DFT results

According to PW91, a Si-for-P substitution in In2PN in P-4m2, No. 115 (site fraction 1/8) (remark: doubtful) has a net magnetic moment of the simulation cell (spin only) of 0.207 μ_B and a maximum spin magnetic moment on a single atom of 0.057 μ_B.
According to LDA, a Sb-for-Te substitution (site 4 of 4) in Cd5SeTe4 in R3m, No. 160 (doped with 8.33% antimony) (remark: doubtful: the moment doesn't fit the electron count, so bands are partly filled on this k-mesh) has a net magnetic moment of the simulation cell (spin only) of 0.549 μ_B and a maximum spin magnetic moment on a single atom of 0.183 μ_B.
At the r²SCAN level, a Sb-for-W substitution in WMoSe4 in P-6m2, No. 187 (site fraction 1/4) shows a net magnetic moment of the simulation cell (spin only) of 1 μ_B and a maximum spin magnetic moment on a single atom of 0.274 μ_B.
According to PBE+U, a Ta-for-Ti substitution in cubic SrTiO3 in Pm-3m, No. 221 (site fraction 1/7) (remark: doubtful) has a net magnetic moment of the simulation cell (spin only) of 0.262 μ_B and a maximum spin magnetic moment on a single atom of 0.041 μ_B.
At the PBEsol level, a neutral H interstitial in K6Si2O7 in P21/c (30-atom cell) (remark: doubtful: the moment doesn't fit the electron count, so bands are partly filled on this k-mesh) shows a net magnetic moment of the simulation cell (spin only) of 0.833 μ_B and a maximum spin magnetic moment on a single atom of 0.161 μ_B.
According to PBE, a N-for-O substitution in 2H-AgGaO2 in P6_3/mmc, No. 194 (doped with 6.25% nitrogen) (remark: doubtful: the moment doesn't fit the electron count, so bands are partly filled on this k-mesh) has a net magnetic moment of the simulation cell (spin only) of 0.876 μ_B and a maximum spin magnetic moment on a single atom of 0.135 μ_B.
At the mBJ level, a Zn-for-Ga substitution in GaAl3O6 in R3, No. 146 (site fraction 1/4) shows a net magnetic moment of the simulation cell (spin only) of 1 μ_B and a maximum spin magnetic moment on a single atom of 0.131 μ_B.
At the r²SCAN level, Al substituting for Si in YScSi2O7 in C2 (1 in 6) shows a net magnetic moment of the simulation cell (spin only) of 1 μ_B and a maximum spin magnetic moment on a single atom of 0.543 μ_B.
At the PBEsol level, a Pb-for-Al substitution in α-CaAlF5 (site fraction 1/4) shows a net magnetic moment of the simulation cell (spin only) of 1 μ_B and a maximum spin magnetic moment on a single atom of 0.304 μ_B.
According to PBEsol, neutral antisite P on the Ni sublattice in NiSi3P4 in Fmm2, No. 42 (+0.75% biaxial strain in the (110) plane, 32-atom supercell) (remark: doubtful) has a net magnetic moment of the simulation cell (spin only) of 0.108 μ_B and a maximum spin magnetic moment on a single atom of 0.013 μ_B.
According to r²SCAN, a neutral Zr vacancy in Mg2Zr3O8 in P63mc (26-atom cell) has a net magnetic moment of the simulation cell (spin only) of 4 μ_B and a maximum spin magnetic moment on a single atom of 0.676 μ_B.
At the r²SCAN level, a neutral Cu vacancy (site 1 of 2) in Cu4InGa3O8 in P2/m, No. 10 (supercell of 32 atoms) (remark: doubtful) shows a net magnetic moment of the simulation cell (spin only) of 1 μ_B.